formula & space group & case & method & remark & result \\
\hline
interstitial chlorine impurity just beneath the (110) face of tantalum & - & 1.6 Cl atoms/nm², most stable site 2.15 to 4.3 Å deep & RPBE on rescaled rev-vdW-DF2 geometries & the same calculation in rev-vdW-DF2 missed its lab check on pure metals & absorption energy (Cl taken from gaseous HCl minus ½ H2, negative if exothermic) 3.21 eV; energy relative to Cl on the surface 5.24 eV \\
AlN in the flat-layer P6_3/mmc-type hexagonal structure (planarity imposed), with In on 16.7% and Y on 16.7% of cation sites & - & stress-free, one quasi-random Al32In8Y8N48 cell & HSE06 on r2SCAN+rVV10 geometries & not checked against measurements & energy relative to the wurtzite phase 257.5 meV per formula unit \\
cubic BAs & No. 216 & Be interstitial, in the lowest form on its migration path & DFT (r2SCAN) & not checked against measurements & relaxation volume (charge +2, Fermi level at the valence band top) 7.2 Å³; relaxation volume (charge +2, Fermi level at the conduction band bottom) 5.0 Å³ \\
gaseous Cu(thd)2⁺ & - & cation of: bis(2,2,6,6-tetramethyl-3,5-heptanedionato)copper & ωB97M-V//ωB97X-D3(BJ) & a ground state's spin is unsure & ground-state spin multiplicity 3 \\
Cu3Pd & Pm-3m & (111) surface, L12 structure, 17.0 Å slab, relaxed in the 1×1 cell, cut between atomic planes 2.12 Å apart, with Cu and Pd outermost on both sides & DFT (r2SCAN) & - & work function 4.80 eV \\
amorphous mixed oxide of indium, gallium and zinc in the atomic proportions 1:1:2 & - & O atom (neighbours Zn at 1.91 Å (which has 4 O), Zn at 2.05 Å (5 O), In at 2.16 Å (5 O), In at 2.42 Å (5 O); 2.99 Å from the defect) at an O vacancy holding two H (charge 0; as two H on metals; the missing O was bonded to 2 In and 2 Zn; nearest metals Zn at 1.8 Å, In at 2.2 Å, In at 2.4 Å, Zn at 2.6 Å and Ga at 3.3 Å) & DFT (r2SCAN) & not checked against measurements; a learned potential made the glass; with the core hole its sign may differ & initial-state O 1s binding-energy shift (relative to its element's mean in the defect-free film) -0.54 eV; initial-state O 1s binding-energy shift (relative to the same atom without the defect) 0.39 eV \\
a single Co adatom on Co(0001) with a quarter monolayer of O & - & - & r2SCAN+rVV10 & not checked against measurements; the added element's arrangement is assumed & hopping diffusion barrier in the easiest direction 0.688 eV \\
GeSe$_2$ (amorphous) & - & reaction Ge-Se + HBr → Ge-Br + H-Se of one molecule with one Ge-Se bond, at one 2.36 Å bond picked as typical, with the attacked Ge bonded to 4 Se, and the leaving Se to 2 Ge at an angle of 102° to the bond & transition-state theory on r2SCAN+rVV10 & not checked against measurements; a learned potential made the glass; no tunnelling or back reaction & log10 of the prefactor in s⁻¹ (including the zero-point term, 900 °C) 12.9 \\
the reaction N(CH3)3* → CH3N(CH2)CH3* + H* on Al/Cu-terminated η2-CuAl(001) (axes b < c < a) & - & - & RPBE//rev-vdW-DF2 & - & activation barrier from the adsorbed reactant 1.66 eV; energy of the transition state relative to the gas-phase reactant 1.24 eV \\
Ge(111), with one H on each top Ge atom & - & etch step (*Ge)SiH2Cl + H2O(g) → *GeH + SiH2Cl(OH)(g) (H2O breaking the last Si-Ge back bond), 1.25 nm² cell & HSE06-D3(BJ)//r2SCAN+rVV10 with a CCSD(T) cluster correction & not checked against measurements & adsorption energy before reaction (negative if bound) -0.16 eV; reaction energy (from the separated reactants to the separated products) -0.46 eV; reaction energy (from the separated reactants to the adsorbed products, before desorption) -0.75 eV; desorption energy of the gaseous product 0.29 eV \\
non-polar orthorhombic (Pbcn) Hf0.5Zr0.5O2 with Sr on 6.25% of the cation sites and Ta on 12.5% of the cation sites & - & stress-free, one quasi-random Hf13Zr13Ta4Sr2O64 cell & r2SCAN+rVV10 & not checked against measurements & energy relative to the polar Pca21 phase 42.1 meV per formula unit \\
H2 adsorbed on Ni-terminated δ-Ni2Si(100) (axes b < a < c) precovered with 5.7 Cl per nm² & - & 1.05 nm² cell & RPBE//rev-vdW-DF2 & the same calculation in rev-vdW-DF2 missed its lab check on clean surfaces & adsorption energy (negative if bound) -0.28 eV; change in adsorption energy from the clean surface (positive if weaker) 0.09 eV \\
H-transfer step from adsorbed CH$_3$C(CH$_2$)CH$_3$ to the Ni(111) surface, CH$_3$C(CH$_2$)CH$_3$* → CH$_3$C(CH)CH$_3$* + H* & - & - & harmonic transition-state theory on RPBE//rev-vdW-DF2 & the reactant is unbound in this method, so this means little & log10 of the forward rate constant in s⁻¹ (200 °C) 7.5; log10 of the forward rate constant in s⁻¹ (300 °C) 8.5; log10 of the forward rate constant in s⁻¹ (400 °C) 9.3 \\
one lead atom on an unsupported hexagonal BN monolayer with a 21.8° tilt boundary of five- and seven-membered rings, with N-N bonds & - & where it lands from below & r2SCAN+rVV10 & - & Bader charge of Pb 1.16 e; Hirshfeld moment of Pb 0.00 μB; net spin moment 0.0 μB; shortest Pb-N distance 2.15 Å \\
amorphous mixed oxide of indium, gallium and zinc in the atomic proportions 1:2:1 & - & O atom (bonded to 1 In, 2 Ga and 1 Zn; to 2 Ga and 1 Zn without the defect; 3.82 Å from the defect) at interstitial H (charge -1; as a hydroxyl; nearest metals In at 2.6 Å, In at 2.6 Å, Ga at 2.7 Å, Ga at 2.8 Å and Ga at 3.0 Å) & DFT (r2SCAN) & not checked against measurements; a learned potential made the glass; metals trap two of the electrons, and in HSE06 such forms are almost never as stable as charge +1; includes a lasting rearrangement of the glass; without the cell's charged background, about 0.2 eV higher per unit of positive charge; with the core hole its sign may differ & initial-state O 1s binding-energy shift (relative to its element's mean in the defect-free film) 0.03 eV; initial-state O 1s binding-energy shift (relative to the same atom without the defect) 0.16 eV \\
Si & No. 227 & Pd dopant at an Si lattice site, 1/2⟨110⟩{001} Lomer edge dislocation,, Burgers vector 1/2⟨110⟩, line along ⟨110⟩, glide plane (001), core structure: 5/7 ring, one defect per 15.4 Å of line & DFT (r2SCAN) & the crystal between the cell's cores is strongly sheared & distance from Pd to its nearest atom (in the bulk, charge 0) 2.34 Å; Löwdin charge of Pd (in the bulk, charge 0) 0.38 e; relaxation volume (in the bulk, charge 0) -2.1 Å³ \\
monoclinic HfO$_2$($\bar{1}$11) fluorinated to 18.3 F atoms/nm² & - & F atom (bonded to C; one of 2 alike) of intact adsorbed CHF3, coverage 0.76 per nm² & HSE06 ΔSCF on r2SCAN+rVV10 geometries & its lab check passed, but had no case like this; the surface is metastable, as it has a lower form & core-level F 1s binding energy (from the vacuum level of the adsorbate-free surface, calibrated to one measured line) 694.43 eV \\
bixbyite Dy$_2$O$_3$ & - & K interstitial & hybrid DFT (HSE06) & a lower state may be missing; the carriers may be the host's own; the host's gap may be too narrow; this method missed its lab check; 4f levels left out & transition level above valence band (+1/0) 4.71 eV; transition level below conduction band (+1/0) 0.75 eV \\
single quintuple layer of GaInS$_3$ in the α-In$_2$Se$_3$ type with S-Ga-S-In-S atomic sheets from the bottom & - & relaxed from a polar start, fourfold metal below and sixfold above & HSE06 on r2SCAN+rVV10 geometries & not checked against measurements & calculated band gap 1.85 eV \\
transfer of one C atom from CHC* to the Si/Ti-terminated C54-TiSi$_2$(131) surface (axes a < b < c) to give CH* and C* & - & - & harmonic transition-state theory on RPBE//rev-vdW-DF2 & - & log10 of the forward rate constant in s⁻¹ (200 °C) -1.3; log10 of the forward rate constant in s⁻¹ (300 °C) 1.2; log10 of the forward rate constant in s⁻¹ (400 °C) 3.0 \\
complex of MoO$_2$(CH$_3$)Br with Ga(CH$_3$)$_2$Br formed when MoO$_2$Br$_2$ and Ga(CH$_3$)$_3$ exchange ligands in the gas phase & - & singlet & ωB97X-D3(BJ) & - & Mo-Br distance (bond that the reaction breaks) 2.84 Å; Mo-Br Mayer bond order (bond that the reaction breaks) 0.53; Ga-C distance (bond that the reaction breaks) 4.19 Å; Ga-C Mayer bond order (bond that the reaction breaks) 0.00; Mo-C distance (bond that the reaction forms) 2.10 Å; Mo-C Mayer bond order (bond that the reaction forms) 1.11 \\
SiH$_3$N(CH$_3$)$_2$* → SiH$_2$N(CH$_3$)$_2$* + H* over Si-terminated tetragonal WSi$_2$(112) in the presence of 9.6 CO per nm² & - & 1.24 nm² cell & r2SCAN+rVV10//rev-vdW-DF2 & the same calculation in rev-vdW-DF2 missed its lab check on clean surfaces' barriers; the layer has a lower arrangement that the search missed; the barrier may be far too high, as the path may not begin at the reactant's lowest pose; the saddle has no imaginary mode on a rigid slab; the surface itself rearranges; counts from the reactant's rearranged layer; the search may have missed a lower arrangement of the layer; may include a further rebuilding of the surface; the layer is metastable & energy of the transition state less that on the clean surface, both relative to the gas 1.34 eV \\
4H-SiC & P63mc & S on C's site next to Si on C's site, 4H polytype, charge +2, on the C site with 4 Si at 1.89 Å, atom: S with 4 Si at 2.16 to 2.21 Å, part of the defect & PBEsol ΔSCF on r2SCAN geometries & such values missed their lab check, which had only other elements & core-level S 2p binding-energy shift (relative to S on C's site at charge +2) -0.08 eV \\
tetragonal (P42/nmc) Hf0.5Zr0.5O2 with Ba on 3.12% of the cation sites and compensating vacancies on 1.56% of the O sites & - & clamped to the polar phase's (111) plane at -2% biaxial strain, in its own lowest orientation, one quasi-random Zr16Hf15BaO63 cell & HSE06 on r2SCAN+rVV10 geometries & not checked against measurements; the tetragonal cell is distorted, and is tetragonal only on average & calculated band gap (counting any defect levels) 5.64 eV \\
aqueous-phase Ge–H bond breaking by the NH$_2$O⁻ ion in GeH(GeH$_3$)$_2$-H (a molecular model of germanium) & - & 3 further explicit waters, etchant at 1 mol/L, associative path & B3LYP-D4/C-PCM & this method missed its lab check; ωB97M-V's barriers for Ge and SiGe are far above those from measured etch rates & Gibbs energy rise at 25 °C (between the two points that set ωB97M-V's barrier) 122.6 kJ/mol \\
electron-impact dissociative attachment of NbF$_5$(OH$_2$) gas forming NbF$_4$(OH$_2$) and F⁻ & - & - & CCSD(T)//ωB97X-D3(BJ) & not checked against measurements & thermochemical threshold energy at 0 K 2.08 eV \\
α-quartz SiO$_2$ & - & Hf dopant on a Si site complexed with a F dopant on an O site, charge 0, spin 1/2, about C1 symmetry, nucleus: O with 2 Si at 1.62 Å, 1.62 Å from the atom with the most spin, the lower in isotropic coupling's size of 2 such & r2SCAN on HSE06 geometries & this charge is never the stable one & quadrupole coupling eQVzz/h of ¹⁷O -5.31 MHz; net spin on the atom (in its Voronoi cell) 0.028 electrons \\
HfZrO4 & Pc & F on O's site next to Sr on Hf's site, polar orthorhombic phase, Hf and Zr in alternate (001) planes, charge -1, on the O site with 2 Hf at 2.04 to 2.13 Å and 1 Zr at 2.17 Å & DFT (r2SCAN) & - & Bader charge of Zr (one atom 3.4 Å from the defect's centre) 2.65 e; Bader charge of O (mean over 2 atoms 3.5 Å from the defect's centre) -1.33 e; Bader charge of Hf (one atom 3.6 Å from the defect's centre) 2.63 e \\
complex of WH$_3$Cl$_2$ with AlH$_2$Cl formed when WH$_2$Cl$_3$ and AlH$_3$ exchange ligands in the gas phase & - & doublet & ωB97X-V & - & W-Al distance (additional bond between the two reactants) 2.92 Å; W-Al Mayer bond order (additional bond between the two reactants) 0.28; W-H distance (additional bond between the two reactants) 1.83 Å; W-H Mayer bond order (additional bond between the two reactants) 0.49; Cl-Al distance (additional bond between the two reactants) 2.30 Å; Cl-Al Mayer bond order (additional bond between the two reactants) 0.64 \\
exchange reaction SnH$_3$(CH$_3$)(g) + SiH$_4$(g) → SnH$_4$(g) + SiH$_3$CH$_3$(g) & - & - & CCSD(T)//ωB97X-D3(BJ) & not checked against measurements; its basis overbinds saddles with such heavy atoms, so the barrier is probably too low & activation enthalpy at 298 K (from separated reactants, singlet path) 273.9 kJ/mol \\
VN & No. 187 & Ga dopant on a vanadium site & PBEsol on r2SCAN geometries & not checked against measurements & solution energy (against bulk Ga and bulk V) 4.74 eV \\
sphalerite-type AlN with 2.08% Ca occupancy of the cation sites and 2.08% O occupancy of the anion sites & - & stress-free, one quasi-random Al47CaN47O cell & HSE06 on r2SCAN+rVV10 geometries & not checked against measurements & energy relative to the wurtzite phase 57.9 meV per formula unit \\